Computed values

Cs2PO3F (space group Pnma); DFT (r2SCAN); highest lattice vibrational frequency: 1200 cm^-1; highest LO phonon frequency at Γ: 1200 cm^-1; first moment of the normalized phonon density of states: 342 cm^-1; equivalent Debye temperature for the first phonon frequency moment: 656 K; largest gap in the phonon spectrum: 289 cm^-1; vibrational energy at 0 K: 63.6 meV atom⁻¹
KZnP (space group P63/mmc); DFT (r2SCAN); highest lattice vibrational frequency: 368 cm^-1; highest LO phonon frequency at Γ: 368 cm^-1; first moment of the normalized phonon density of states: 172 cm^-1; equivalent Debye temperature for the first phonon frequency moment: 329 K; largest gap in the phonon spectrum: 107 cm^-1; vibrational energy at 0 K: 31.9 meV atom⁻¹
BaSbF7 (space group P-1); DFT (r2SCAN); highest lattice vibrational frequency: 691 cm^-1; highest LO phonon frequency at Γ: 691 cm^-1; first moment of the normalized phonon density of states: 275 cm^-1; equivalent Debye temperature for the first phonon frequency moment: 527 K; largest gap in the phonon spectrum: 214 cm^-1; vibrational energy at 0 K: 51.1 meV atom⁻¹
LaTeF (space group P63/mmc); DFT (r2SCAN); highest lattice vibrational frequency: 305 cm^-1; highest LO phonon frequency at Γ: 305 cm^-1; first moment of the normalized phonon density of states: 149 cm^-1; equivalent Debye temperature for the first phonon frequency moment: 285 K; largest gap in the phonon spectrum: 35 cm^-1; vibrational energy at 0 K: 27.6 meV atom⁻¹
MnFe4SiB2 (space group I4/mcm); DFT (r2SCAN); highest lattice vibrational frequency: 605 cm^-1; first moment of the normalized phonon density of states: 323 cm^-1; equivalent Debye temperature for the first phonon frequency moment: 620 K; largest gap in the phonon spectrum: 66 cm^-1; vibrational energy at 0 K: 60.1 meV atom⁻¹; mass-specific isochoric heat capacity at 298 K: 0.490 J/(g K)
HgCd3Se4 (space group P-43m); r2SCAN+rVV10; highest lattice vibrational frequency: 199 cm^-1; highest LO phonon frequency at Γ: 199 cm^-1; first moment of the normalized phonon density of states: 118 cm^-1; equivalent Debye temperature for the first phonon frequency moment: 227 K; largest gap in the phonon spectrum: 28 cm^-1; vibrational energy at 0 K: 22.0 meV atom⁻¹
CaNi2Si (space group P63/mmc); DFT (r2SCAN); highest lattice vibrational frequency: 406 cm^-1; first moment of the normalized phonon density of states: 206 cm^-1; equivalent Debye temperature for the first phonon frequency moment: 395 K; largest gap in the phonon spectrum: 73 cm^-1; vibrational energy at 0 K: 38.3 meV atom⁻¹; mass-specific isochoric heat capacity at 298 K: 0.489 J/(g K)
BaIn2O4 (space group Pnma); DFT (r2SCAN); highest lattice vibrational frequency: 555 cm^-1; first moment of the normalized phonon density of states: 282 cm^-1; equivalent Debye temperature for the first phonon frequency moment: 541 K; largest gap in the phonon spectrum: 0 cm^-1; vibrational energy at 0 K: 52.4 meV atom⁻¹; mass-specific isochoric heat capacity at 298 K: 0.340 J/(g K)
Lu3CuO6 (space group P-1); DFT (r2SCAN); highest lattice vibrational frequency: 674 cm^-1; highest LO phonon frequency at Γ: 663 cm^-1; first moment of the normalized phonon density of states: 330 cm^-1; equivalent Debye temperature for the first phonon frequency moment: 633 K; largest gap in the phonon spectrum: 0 cm^-1; vibrational energy at 0 K: 61.3 meV atom⁻¹
KBC4N4 (space group I41/a); DFT (r2SCAN); highest lattice vibrational frequency: 2301 cm^-1; first moment of the normalized phonon density of states: 593 cm^-1; equivalent Debye temperature for the first phonon frequency moment: 1137 K; largest gap in the phonon spectrum: 1326 cm^-1; vibrational energy at 0 K: 110.3 meV atom⁻¹; mass-specific isochoric heat capacity at 298 K: 1.10 J/(g K)
Au2InGa2 (space group P63/mmc); DFT (r2SCAN); highest lattice vibrational frequency: 183 cm^-1; first moment of the normalized phonon density of states: 110 cm^-1; equivalent Debye temperature for the first phonon frequency moment: 211 K; largest gap in the phonon spectrum: 0 cm^-1; vibrational energy at 0 K: 20.5 meV atom⁻¹; mass-specific isochoric heat capacity at 298 K: 0.187 J/(g K)
SnSb2Te4 (space group R-3m); r2SCAN+rVV10; highest lattice vibrational frequency: 166 cm^-1; first moment of the normalized phonon density of states: 85 cm^-1; equivalent Debye temperature for the first phonon frequency moment: 163 K; largest gap in the phonon spectrum: 0 cm^-1; vibrational energy at 0 K: 15.8 meV atom⁻¹; mass-specific isochoric heat capacity at 298 K: 0.197 J/(g K)